First-principles data

crystal; case; theory; remark; lg(k_rev/s⁻¹), T = 250 °C
bare W(110) slab; "reaction SiH(NMe2)3 → Si(NMe2)3* + H* (SiH(NMe2)3 = tris(dimethylamino)silane) at a full inhibitor layer of (dimethylamino)trimethylsilane (bound by SiMe3(NMe2) → SiC5H14N* + ½ H2; 2.0 per nm²), 1.48 nm² slab cell, gas phase at 10 Pa"; transition-state theory on r²SCAN+rVV10; "not checked against measurements; a product has no bond to the surface, and might desorb; from a constrained structure, not a true saddle; other bonds change too; with estimated vibrations"; -18.4